Simulation summary

With r2SCAN, we obtain for SnNi₅Y₁₂ (Immm, orthorhombic) a C44 of 23.8 GPa, a C55 of 26.7 GPa and a C66 of 21.0 GPa.

With r2SCAN, we obtain for SnCaSrN (Cmcm, orthorhombic) an ε″ (interband, 3 eV) of 10 and an ε″ (interband, 5 eV) of 4.8.

With r2SCAN+rVV10, we obtain for B3N3H3F3 (R-3c) a ΔHf of -1.62 eV atom⁻¹.

Calculations on Ni₄CoTi₅ (P4/mmm, tetragonal) with r2SCAN yield a lightness (L*) of 71, a colour parameter a* of -1, a b* of -8 and a C* of 8.

With r2SCAN, we obtain for GaZn₈Ca₃ (R3m, rhombohedral) a volume of 18.6 Å3/atom.

With r2SCAN, we obtain for Mg₇CaSi₈O₂₄ (P1, triclinic) a minimum Si–O interatomic distance of 1.58 Å, a minimum Mg–O interatomic distance of 2.01 Å and a minimum Ca–O interatomic distance of 2.22 Å.

Calculations on CsBe2NpCl8 (R-3) with r2SCAN+rVV10 yield a theoretical direct band gap of 1.94 eV and a theoretical E_gap with SO coupling of 1.89 eV.

With r2SCAN, we obtain for Ir₃NiB₃ (R-3, rhombohedral) a density of states at the Fermi level with spin-orbit coupling of 0.39 per eV per atom and an E_coh (SOC) of 6.24 eV atom⁻¹.